Relaxed structures from a DFT study of Al on C's site at the Lomer edge dislocation in C (Fd-3m)

They can include metastable forms and reference structures, such as a clean host or a free molecule. Learned potentials proposed many of the starting structures, and made any amorphous part.

The defect in the dipole's cell (AlC559, charge -1), relaxed in r2SCAN:
560
Lattice="12.608 -12.6352 -1.2587 12.6073 12.6352 1.2585 0 0 10.0687" pbc="T T T"
C 12.615 -11.268 0.001
C 13.984 -10.379 0
C 11.478 -10.327 0.004
C 12.91 -7.664 0
C 15.446 -7.689 -0.001
C 7.975 -7.568 0
C 10.436 -7.63 0
C 11.686 -6.757 0
C 14.189 -6.769 -0.001
C 16.75 -6.785 0.001
C 6.722 -6.735 0
C 9.223 -6.74 0
C 5.482 -4.231 0
C 7.962 -4.231 -0.001
C 10.396 -4.132 0
C 12.86 -4.069 0
C 15.407 -4.03 0
C 18.02 -3.998 0.026
C 20.639 -3.998 0.026
C 6.722 -3.434 0
C 4.311 -3.304 0
C 9.132 -3.304 -0.001
C 11.552 -3.189 0
C 14.052 -3.145 0
C 16.633 -3.08 0.001
C 22.025 -3.08 0.001
C 5.923 -0.848 0
C 7.52 -0.848 -0.001
C 0.992 -0.469 0
C 3.499 -0.545 0
C 9.944 -0.545 0
C 12.452 -0.469 0
C 14.974 -0.413 0.002
C 23.685 -0.413 0.002
C 17.511 -0.261 0.005
C 21.148 -0.261 0.005
C 19.33 -3.132 0.13
C 12.473 -12.157 1.259
C 14.068 -9.484 1.258
C 11.566 -9.437 1.259
C 12.869 -8.56 1.259
C 15.412 -8.602 1.258
C 10.401 -8.5 1.259
C 6.722 -5.9 1.258
C 9.222 -5.894 1.258
C 11.685 -5.874 1.258
C 14.187 -5.862 1.258
C 16.746 -5.864 1.266
C 19.329 -5.859 1.263
C 5.469 -5.067 1.258
C 7.974 -5.067 1.258
C 10.433 -5.002 1.258
C 12.904 -4.966 1.258
C 15.44 -4.946 1.259
C 18.014 -4.927 1.268
C 6.722 -2.625 1.258
C 4.378 -2.438 1.258
C 9.066 -2.438 1.258
C 11.462 -2.296 1.258
C 13.966 -2.25 1.259
C 16.561 -2.18 1.259
C 22.097 -2.18 1.259
C 19.33 -2.127 1.28
C 5.637 -1.675 1.258
C 7.806 -1.675 1.258
C 3.318 -1.433 1.258
C 10.126 -1.433 1.258
C 12.596 -1.358 1.258
C 15.122 -1.303 1.259
C 23.537 -1.303 1.259
C 17.726 -1.175 1.255
C 20.932 -1.175 1.255
C 5.17 1.189 1.258
C 8.274 1.189 1.258
C 2.538 1.312 1.258
C 10.906 1.312 1.258
C 13.437 1.367 1.259
C 15.901 1.451 1.264
C 22.758 1.451 1.264
C 18.241 1.677 1.257
C 20.417 1.677 1.257
C 6.721 2.074 1.258
C 3.976 2.185 1.258
C 9.466 2.185 1.258
C 12.067 2.257 1.258
C 14.573 2.308 1.262
C 16.978 2.442 1.259
C 21.681 2.442 1.259
C 19.329 2.625 1.258
C 5.426 4.902 1.259
C 8.017 4.902 1.259
C 10.605 4.947 1.258
C 13.141 4.971 1.258
C 15.615 5.005 1.258
C 18.076 5.067 1.258
C 6.721 5.842 1.259
C 9.301 5.85 1.259
C 11.861 5.866 1.258
C 14.365 5.878 1.258
C 16.828 5.895 1.258
C 15.655 8.503 1.258
C 10.644 8.605 1.259
C 13.191 8.566 1.259
C 14.499 9.446 1.258
C 11.999 9.49 1.258
C 12.612 -11.27 2.516
C 13.983 -10.379 2.516
C 11.475 -10.331 2.516
C 12.91 -7.664 2.517
C 15.444 -7.692 2.518
C 7.975 -7.568 2.517
C 10.436 -7.63 2.517
C 11.686 -6.757 2.517
C 14.188 -6.77 2.517
C 16.745 -6.789 2.519
C 6.722 -6.735 2.517
C 9.222 -6.74 2.517
C 5.481 -4.231 2.517
C 7.962 -4.231 2.517
C 10.396 -4.132 2.517
C 12.862 -4.069 2.517
C 15.406 -4.033 2.517
C 18.008 -3.977 2.521
C 20.651 -3.977 2.521
C 6.722 -3.433 2.517
C 4.311 -3.304 2.517
C 9.133 -3.304 2.517
C 11.554 -3.19 2.517
C 14.057 -3.147 2.517
C 16.639 -3.087 2.518
C 22.02 -3.087 2.518
C 19.33 -2.993 2.54
C 5.923 -0.848 2.517
C 7.521 -0.848 2.517
C 0.987 -0.47 2.517
C 3.498 -0.546 2.517
C 9.946 -0.545 2.517
C 12.456 -0.47 2.517
C 14.987 -0.419 2.518
C 23.672 -0.419 2.518
C 17.592 -0.309 2.516
C 21.067 -0.309 2.516
C 5.001 0.312 2.517
C 8.442 0.312 2.517
C 2.396 0.427 2.517
C 11.047 0.427 2.517
C 13.579 0.478 2.517
C 16.087 0.557 2.519
C 22.571 0.556 2.519
C 18.526 0.845 2.515
C 20.133 0.845 2.514
C 6.721 2.997 2.517
C 4.042 3.089 2.517
C 9.401 3.089 2.517
C 11.983 3.152 2.517
C 14.486 3.198 2.518
C 16.915 3.307 2.517
C 21.743 3.307 2.517
C 19.329 3.433 2.517
C 5.408 3.969 2.517
C 8.034 3.969 2.517
C 10.639 4.033 2.517
C 13.182 4.075 2.517
C 15.65 4.135 2.517
C 18.088 4.232 2.517
C 20.57 4.232 2.517
C 16.829 6.742 2.517
C 9.305 6.771 2.525
C 11.864 6.774 2.517
C 14.366 6.761 2.517
C 15.618 7.633 2.517
C 8.037 7.708 2.527
C 10.611 7.689 2.518
C 13.147 7.669 2.517
C 14.589 10.339 2.517
C 12.084 10.385 2.517
C 13.455 11.278 2.517
C 12.473 -12.157 3.774
C 14.067 -9.485 3.775
C 11.565 -9.437 3.774
C 12.869 -8.56 3.774
C 15.41 -8.604 3.775
C 10.401 -8.5 3.774
C 6.722 -5.9 3.775
C 9.222 -5.894 3.775
C 11.685 -5.875 3.775
C 14.187 -5.862 3.775
C 16.747 -5.858 3.775
C 19.329 -5.85 3.775
C 5.469 -5.067 3.775
C 7.974 -5.067 3.775
C 10.433 -5.002 3.775
C 12.905 -4.966 3.775
C 15.44 -4.946 3.775
C 18.027 -4.908 3.775
C 6.722 -2.625 3.775
C 4.377 -2.438 3.775
C 9.066 -2.438 3.775
C 11.463 -2.297 3.775
C 13.972 -2.251 3.775
C 16.573 -2.183 3.775
C 22.086 -2.183 3.775
C 19.33 -2.08 3.775
C 5.637 -1.675 3.775
C 7.807 -1.675 3.775
C 3.317 -1.433 3.775
C 10.127 -1.433 3.775
C 12.599 -1.358 3.775
C 15.13 -1.305 3.775
C 23.529 -1.305 3.775
C 17.762 -1.186 3.775
C 20.897 -1.186 3.775
C 5.169 1.189 3.775
C 8.274 1.189 3.775
C 2.536 1.311 3.775
C 10.907 1.311 3.775
C 13.439 1.365 3.775
C 15.911 1.441 3.775
C 22.747 1.441 3.775
C 18.242 1.673 3.775
C 20.417 1.673 3.775
C 6.721 2.073 3.775
C 3.976 2.184 3.775
C 9.467 2.184 3.775
C 12.069 2.256 3.775
C 14.576 2.305 3.775
C 16.981 2.439 3.775
C 21.678 2.439 3.775
C 19.329 2.623 3.775
C 5.425 4.901 3.777
C 8.018 4.901 3.777
C 10.607 4.944 3.777
C 13.141 4.971 3.775
C 15.615 5.005 3.775
C 18.076 5.067 3.775
C 6.721 5.842 3.777
C 9.306 5.846 3.778
C 11.863 5.865 3.775
C 14.365 5.878 3.775
C 16.828 5.895 3.775
C 15.654 8.503 3.775
C 10.645 8.602 3.776
C 13.189 8.566 3.775
C 14.497 9.446 3.775
C 11.994 9.489 3.775
C 12.615 -11.269 5.033
C 13.983 -10.379 5.033
C 11.478 -10.327 5.029
C 12.909 -7.665 5.033
C 15.443 -7.692 5.032
C 7.975 -7.568 5.033
C 10.436 -7.63 5.033
C 11.685 -6.758 5.033
C 14.188 -6.771 5.033
C 16.745 -6.789 5.031
C 6.722 -6.735 5.033
C 9.223 -6.741 5.033
C 5.481 -4.231 5.034
C 7.962 -4.231 5.034
C 10.396 -4.132 5.034
C 12.862 -4.069 5.033
C 15.406 -4.033 5.033
C 18.008 -3.977 5.029
C 20.651 -3.977 5.029
C 6.722 -3.433 5.034
C 4.311 -3.304 5.034
C 9.133 -3.304 5.034
C 11.554 -3.19 5.034
C 14.057 -3.147 5.033
C 16.639 -3.087 5.033
C 22.02 -3.087 5.033
C 19.33 -2.993 5.01
C 5.923 -0.848 5.034
C 7.521 -0.848 5.034
C 0.987 -0.47 5.033
C 3.498 -0.546 5.034
C 9.946 -0.545 5.034
C 12.456 -0.47 5.033
C 14.987 -0.419 5.033
C 23.672 -0.419 5.032
C 17.592 -0.309 5.034
C 21.067 -0.309 5.034
C 5.001 0.312 5.034
C 8.442 0.312 5.034
C 2.396 0.426 5.034
C 11.048 0.427 5.034
C 13.579 0.478 5.033
C 16.087 0.557 5.031
C 22.571 0.556 5.031
C 18.526 0.845 5.036
C 20.133 0.845 5.036
C 6.721 2.996 5.034
C 4.042 3.087 5.034
C 9.401 3.087 5.034
C 11.984 3.15 5.033
C 14.486 3.198 5.032
C 16.915 3.307 5.033
C 21.743 3.307 5.033
C 19.329 3.433 5.033
C 5.408 3.968 5.034
C 8.035 3.968 5.034
C 10.641 4.031 5.034
C 13.182 4.075 5.033
C 15.65 4.135 5.033
C 18.088 4.232 5.033
C 20.57 4.232 5.033
C 16.829 6.742 5.034
C 9.304 6.777 5.034
C 11.864 6.773 5.034
C 14.366 6.761 5.034
C 15.617 7.633 5.034
C 8.024 7.727 5.034
C 10.611 7.689 5.034
C 13.146 7.669 5.034
C 14.587 10.339 5.034
C 12.079 10.384 5.034
C 13.452 11.277 5.034
C 12.476 -12.157 6.291
C 14.068 -9.484 6.292
C 11.565 -9.438 6.291
C 12.869 -8.56 6.292
C 15.412 -8.602 6.292
C 10.401 -8.5 6.292
C 6.722 -5.9 6.292
C 9.222 -5.894 6.292
C 11.684 -5.875 6.292
C 14.187 -5.862 6.292
C 16.745 -5.864 6.284
C 19.329 -5.859 6.287
C 5.469 -5.067 6.292
C 7.974 -5.067 6.292
C 10.433 -5.002 6.292
C 12.904 -4.967 6.292
C 15.44 -4.947 6.291
C 18.014 -4.927 6.282
C 6.722 -2.625 6.292
C 4.378 -2.438 6.292
C 9.066 -2.438 6.292
C 11.462 -2.296 6.292
C 13.966 -2.25 6.291
C 16.561 -2.18 6.291
C 22.097 -2.18 6.291
C 19.33 -2.127 6.27
C 5.637 -1.675 6.292
C 7.806 -1.675 6.292
C 3.318 -1.433 6.292
C 10.126 -1.433 6.292
C 12.596 -1.358 6.292
C 15.121 -1.303 6.291
C 23.537 -1.303 6.291
C 17.726 -1.175 6.295
C 20.932 -1.175 6.295
C 5.169 1.189 6.292
C 8.274 1.189 6.292
C 2.537 1.311 6.292
C 10.906 1.311 6.292
C 13.437 1.367 6.291
C 15.901 1.451 6.286
C 22.758 1.451 6.286
C 18.241 1.677 6.293
C 20.417 1.677 6.293
C 6.721 2.073 6.292
C 3.976 2.184 6.292
C 9.467 2.184 6.292
C 12.068 2.256 6.292
C 14.573 2.308 6.288
C 16.978 2.442 6.291
C 21.68 2.442 6.291
C 19.329 2.625 6.292
C 5.425 4.901 6.291
C 8.018 4.901 6.291
C 10.608 4.943 6.29
C 13.142 4.971 6.292
C 15.615 5.005 6.292
C 18.076 5.067 6.292
C 6.721 5.842 6.291
C 9.306 5.846 6.29
C 11.863 5.864 6.292
C 14.365 5.878 6.292
C 16.828 5.895 6.292
C 15.654 8.503 6.292
C 10.645 8.602 6.292
C 13.189 8.566 6.292
C 14.497 9.445 6.292
C 11.994 9.489 6.292
C 19.33 -3.131 7.42
C 16.75 -6.785 7.55
C 15.407 -4.03 7.55
C 18.02 -3.998 7.524
C 20.639 -3.998 7.524
C 16.633 -3.08 7.549
C 22.025 -3.08 7.549
C 14.974 -0.413 7.548
C 23.685 -0.413 7.548
C 17.511 -0.261 7.546
C 21.148 -0.261 7.545
C 13.575 0.478 7.55
C 16.072 0.572 7.534
C 22.586 0.572 7.534
C 9.306 6.771 7.542
C 8.037 7.708 7.54
C 10.611 7.688 7.55
C 12.615 -11.269 7.551
C 13.984 -10.379 7.551
C 11.477 -10.329 7.551
C 12.91 -7.664 7.551
C 15.446 -7.689 7.551
C 7.975 -7.568 7.551
C 10.436 -7.63 7.551
C 11.686 -6.757 7.551
C 14.189 -6.769 7.551
C 6.722 -6.735 7.551
C 9.223 -6.74 7.551
C 5.482 -4.232 7.551
C 7.962 -4.231 7.551
C 10.395 -4.132 7.551
C 12.86 -4.069 7.55
C 6.722 -3.434 7.551
C 4.311 -3.305 7.551
C 9.132 -3.305 7.551
C 11.552 -3.19 7.551
C 14.052 -3.145 7.55
C 5.923 -0.848 7.551
C 7.52 -0.848 7.551
C 0.992 -0.469 7.55
C 3.499 -0.545 7.551
C 9.944 -0.545 7.551
C 12.452 -0.469 7.55
C 5.001 0.312 7.551
C 8.442 0.312 7.551
C 2.397 0.426 7.551
C 11.046 0.427 7.551
C 18.509 0.85 7.551
C 20.149 0.85 7.551
C 6.721 2.997 7.551
C 4.042 3.089 7.551
C 9.401 3.089 7.551
C 11.983 3.151 7.551
C 14.486 3.198 7.55
C 16.914 3.308 7.55
C 21.744 3.308 7.55
C 19.329 3.434 7.55
C 5.408 3.969 7.551
C 8.034 3.969 7.551
C 10.639 4.033 7.551
C 13.182 4.075 7.551
C 15.65 4.136 7.55
C 18.088 4.232 7.55
C 20.571 4.232 7.55
C 16.829 6.741 7.551
C 11.864 6.773 7.55
C 14.366 6.761 7.551
C 15.618 7.633 7.551
C 13.147 7.669 7.551
C 14.589 10.339 7.55
C 12.084 10.385 7.55
C 13.455 11.278 7.55
C 12.476 -12.157 8.811
C 14.068 -9.483 8.81
C 11.565 -9.437 8.81
C 12.869 -8.56 8.81
C 15.412 -8.601 8.809
C 10.402 -8.5 8.81
C 6.722 -5.9 8.81
C 9.222 -5.894 8.81
C 11.685 -5.874 8.809
C 14.189 -5.86 8.809
C 16.753 -5.854 8.809
C 19.33 -5.853 8.809
C 5.469 -5.067 8.81
C 7.974 -5.067 8.81
C 10.433 -5.002 8.809
C 12.905 -4.966 8.809
C 15.444 -4.943 8.809
C 18.035 -4.913 8.809
C 6.722 -2.625 8.809
C 4.379 -2.438 8.81
C 9.064 -2.438 8.809
C 11.457 -2.296 8.809
C 13.95 -2.247 8.809
C 16.515 -2.155 8.809
C 22.144 -2.155 8.809
Al 19.33 -1.896 8.81
C 5.637 -1.676 8.81
C 7.806 -1.676 8.809
C 3.32 -1.433 8.81
C 10.124 -1.433 8.809
C 12.589 -1.358 8.809
C 15.1 -1.308 8.809
C 23.558 -1.308 8.809
C 17.585 -1.081 8.809
C 21.074 -1.081 8.809
C 5.17 1.189 8.809
C 8.274 1.189 8.809
C 2.538 1.312 8.81
C 10.906 1.312 8.81
C 13.436 1.367 8.81
C 15.903 1.45 8.809
C 22.756 1.45 8.809
C 18.241 1.679 8.809
C 20.418 1.679 8.809
C 6.721 2.074 8.809
C 3.976 2.185 8.809
C 9.466 2.185 8.81
C 12.068 2.257 8.81
C 14.574 2.306 8.81
C 16.977 2.443 8.809
C 21.681 2.443 8.809
C 19.329 2.626 8.809
C 5.426 4.902 8.809
C 8.017 4.902 8.809
C 10.605 4.946 8.81
C 13.141 4.971 8.81
C 15.615 5.005 8.809
C 18.076 5.067 8.809
C 6.721 5.842 8.808
C 9.301 5.85 8.808
C 11.862 5.866 8.81
C 14.365 5.878 8.809
C 16.828 5.895 8.809
C 15.655 8.503 8.809
C 10.644 8.605 8.809
C 13.191 8.566 8.809
C 14.499 9.446 8.809
C 11.999 9.49 8.809
C 5.001 0.312 10.068
C 8.442 0.312 10.068
C 2.397 0.427 10.068
C 11.046 0.427 10.068
C 13.575 0.478 10.069
C 16.072 0.572 10.085
C 22.586 0.572 10.085
C 18.509 0.85 10.068
C 20.149 0.85 10.068
C 6.721 2.998 10.068
C 4.043 3.089 10.068
C 9.4 3.089 10.068
C 11.983 3.152 10.068
C 14.486 3.198 10.069
C 16.914 3.308 10.069
C 21.744 3.308 10.069
C 19.329 3.434 10.068
C 5.409 3.97 10.068
C 8.034 3.97 10.068
C 10.639 4.034 10.068
C 13.182 4.075 10.068
C 15.65 4.136 10.068
C 18.088 4.232 10.068
C 20.571 4.232 10.068
C 16.829 6.741 10.068
C 9.298 6.781 10.068
C 11.862 6.775 10.068
C 14.366 6.761 10.068
C 15.617 7.633 10.068
C 8.016 7.722 10.068
C 10.607 7.692 10.068
C 13.146 7.669 10.068
C 14.594 10.339 10.068
C 12.101 10.388 10.068
C 13.461 11.277 10.068
